* Rb2LaInO4 [#10]: r²SCAN volume 18 Å³/atom
* Sc3SiC [Pm-3m], In substituting for Si, 1 in 7: PET-OMat-S (machine-learned potential) substitution energy 0.0 eV
* MgAu2Ga(10-10) [#194], 11.4 Å thick film: r²SCAN mean distance to the nearest neighbour 2.639 Å, distance between the film's outermost nuclei 9.872 Å, shortest distance between two atoms 2.542 Å
* barium orthotitanate [#14], Cs_Ba defect (6-fold site), 1-in-8 replacement: optB88-vdW net spin moment of the cell 1 μB, largest spin moment on one atom 0.374 μB
* SrMgAu5(100) [#119], 7.1 Å thick film: r²SCAN work function 4.4 eV
* chromium disulfide [#160], two-dimensional structure, 1-layer slab: HISS calculated smallest direct gap 1.138 eV, hole mass (harmonic mean over directions) 0.511 m_e
* PtAg2, (10-11) surface slab, ~11 Å thick ({511} of the parent cubic lattice), outermost Ag replaced by Pd: PBEsol mean distance to the nearest neighbour 2.719 Å, height between the outermost atoms 10.55 Å, distance from a replaced site to the nearest atom of the rest of the film 2.672 Å
* BaSrSn2F12 [#166]: vdW-DF3-opt2 (remark: doubtful: it includes the strain energy of another functional's geometry) formation energy -3.2 eV/atom
* LaGe5 [#71], V_Ge[0] defect (10-fold site), 24-atom supercell, Ge-rich conditions: HSE06 (remark: doubtful: it includes the strain energy of another functional's geometry) formation energy -0.3 eV
* portlandite CaH2O2, V_H[0] defect, calculated in a cell of 45 atoms: HISS calculated gap between filled and empty levels 4.475 eV, net spin moment of the cell 1 μB, largest spin moment on one atom 0.910 μB
* MnFe3Co(110) [#44], 4.0 Å thick film: HSE06 net magnetic moment 3.0 μB/atom
* Mg4Ag3Sn(11-20) [#166], 11.8 Å thick film: r²SCAN work function 4.0 eV
* LiTaO2 [#194]: r²SCAN lattice constant a 2.894 Å, lattice constant c 10.47 Å, density 9.612 g/cm³, mean distance to the nearest neighbour 2.114 Å, shortest distance between two atoms 2.105 Å
* In2Te5(I) [Cc], Sn substituting for Te (site 1 of 5), 5% Sn: r²SCAN0 calculated widest gap near the Fermi level 1.619 eV, calculated gap between filled and empty levels 1.619 eV
* Y6Pb3GeSi4 [#1]: PET-OMAD-S (machine-learned potential) bulk modulus 70 GPa
* Sr7Bi3O2 [I4/mmm], Pb substituting for Sr (site 3 of 3), 1 in 14: HSE12 density of states within about 0.4 eV of the Fermi level 0.195 states/eV per atom
* CoPtIr2Ge2Si6 [#6]: r²SCAN density 8.659 g/cm³, mean distance to the nearest neighbour 2.379 Å, lattice constant a 7.026 Å, lattice constant b 3.941 Å, lattice constant c 7.052 Å, β of the conventional cell 110.7 °
* Zn2SnAs3(010) [#9], 12.2 Å thick film: HSE06 (remark: doubtful: it includes the strain energy of another functional's geometry) surface energy 0.6 J/m2
* Sc4CS3 [#65]: PET-MAD-S 1.6 (machine-learned potential) formation energy -1.9 eV/atom
* AgInSO [#10]: GAM volume 19 Å³/atom
* SnPd7Te8 [#10], pair in the middle configuration: r²SCAN (remark: doubtful) interaction energy of the pair (negative for attraction) -0.218 eV
* HfIrAl2 [Cmcm], Au substituting for Ir, 1 in 8: HSE06 substitution energy 1.0 eV
* Y2Ni3AlSi4 [P-4m2]: r²SCAN lattice constant a 3.910 Å, lattice constant c 9.969 Å
* Fe2Co2Ni [I4mm], (100) surface, 3.7 Å film: CHGNet 0.3.0 (machine-learned potential) surface energy 1.8 J/m2